DFT results

hexagonal MnIr3 (P6_3/mmc) was studied in r2SCAN (remark: not the ground state), where its density of states within about 0.4 eV of the Fermi level equals 1.036 states/eV per atom, its spin polarisation near the Fermi level equals 45.70 %, its shear modulus (Hill average) equals 121.9 GPa, its Young's modulus (Hill average) equals 315.1 GPa, its elastic constant C11 equals 428.3 GPa and its elastic constant C12 equals 131.9 GPa.

Within PBEsol, neutral antisite Zr on the Hf sublattice in hexagonal Hf2Zr3Sb3 (P6_3/mcm) (32-atom cell) is found to have a density of states within about 0.4 eV of the Fermi level of 0.849 states/eV per atom.

A neutral Si vacancy in tetragonal CaFe2SiP (I4mm) (25-atom cell) was studied in LDA (remark: doubtful: the result may owe much to the strain of another method's geometry), where its density of states within about 0.4 eV of the Fermi level equals 0.807 states/eV per atom, its spin polarisation near the Fermi level equals -16.16 %, its net spin moment of the cell equals 6.34 μB and its largest spin moment on one atom equals 1.759 μB.

Within LDA, a neutral Mg vacancy in rhombohedral MgAg3Ga3 (R-3) (28-atom cell) is found to have a density of states within about 0.4 eV of the Fermi level of 0.267 states/eV per atom.

Neutral antisite In on the Y sublattice (next to 2 In and 4 Se) in tetragonal Y5InSe4 (I4/m) (30-atom cell) was studied in LDA, where its density of states within about 0.4 eV of the Fermi level equals 0.381 states/eV per atom.

trigonal Sc3Ru2In3 (P31m) was studied in LDA+SOC, where its density of states within about 0.4 eV of the Fermi level equals 0.725 states/eV per atom.

Within PBEsol, tetragonal Ti3Pd5 (P4/mmm) is found to have a density of states within about 0.4 eV of the Fermi level of 0.768 states/eV per atom.

Within optB88-vdW, neutral antisite W on the Nb sublattice in cubic Nb3W5 (Im-3m) (32-atom cell) is found to have a density of states within about 0.4 eV of the Fermi level of 0.504 states/eV per atom.

FeCuTi4Si4 (Cm) was studied in AM05, where its density of states within about 0.4 eV of the Fermi level equals 0.687 states/eV per atom.

Within PBEsol, As substituting for P in Hf4FeP (P4/mcc) (1 in 4) is found to have a density of states within about 0.4 eV of the Fermi level of 0.952 states/eV per atom.

rhombohedral BaHfP2 (R-3m) was studied in HSEsol, where its density of states within about 0.4 eV of the Fermi level equals 0.110 states/eV per atom.

Within HSEsol, a substitutional Ba impurity at the La site in tetragonal La2Pt4Ga3Al (P-4m2) (1 in 8) is found to have a density of states within about 0.4 eV of the Fermi level of 0.524 states/eV per atom.

Within LDA, triclinic SrMg11Pt (P-1) is found to have a density of states within about 0.4 eV of the Fermi level of 0.498 states/eV per atom.

Within PBEsol, a neutral Y self-interstitial in rhombohedral Y8CN3 (R-3m) (48-atom cell) is found to have a density of states within about 0.4 eV of the Fermi level of 0.745 states/eV per atom.

A substitutional Co impurity at the Fe site (site 2 of 2) in rhombohedral ScBiFe2O6 (R3) (7.14% Co) was studied in r2SCAN, where its density of states within about 0.4 eV of the Fermi level equals 0.034 states/eV per atom, its spin polarisation near the Fermi level equals -41.95 %, its net spin moment of the cell equals 65 μB and its largest spin moment on one atom equals 3.888 μB.

Within HSE06, a neutral interstitial O atom in tetragonal TaMo (P4/nmm) (32-atom cell) is found to have a density of states within about 0.4 eV of the Fermi level of 0.544 states/eV per atom.

monoclinic Sr3Cu4Al2 (C2/m) was studied in HSE06, where its density of states within about 0.4 eV of the Fermi level equals 0.412 states/eV per atom.

A neutral Zr vacancy in rhombohedral ordered Zr0.4Ti0.6C (R-3m) (40-atom cell) was studied in HSE06, where its density of states within about 0.4 eV of the Fermi level equals 0.217 states/eV per atom.

tetragonal LaZn2Al2 (I4/mmm) was studied in r2SCAN, where its density of states within about 0.4 eV of the Fermi level equals 0.298 states/eV per atom.

Within HSE06, monoclinic Al2GaPN2 (C2) is found to have a density of states within about 0.4 eV of the Fermi level of 0.099 states/eV per atom.

Hf substituting for Sc in ScPt2Ag (I4/mmm) (1 in 8) was studied in HSE06, where its density of states within about 0.4 eV of the Fermi level equals 0.271 states/eV per atom.

A neutral interstitial O atom in tetragonal CaMgIn (I4/mmm) (30-atom cell) was studied in mTASK, where its density of states within about 0.4 eV of the Fermi level equals 0.515 states/eV per atom.

rhombohedral SrCa2Zn2Ga2 (R-3m) was studied in vdW-DF3-opt2 (remark: doubtful), where its density of states within about 0.4 eV of the Fermi level equals 0.441 states/eV per atom.

A neutral Si vacancy in rhombohedral ordered Ge0.75Si0.25 (R-3) (64-atom cell) was studied in LDA, where its density of states within about 0.4 eV of the Fermi level equals 0.172 states/eV per atom.